First-principles data

[MS2] covellite copper monosulfide: net magnetization = 0.00 μB per atom
[LDA] B2 cobalt aluminide: m_spin(Co) = 0.00 μB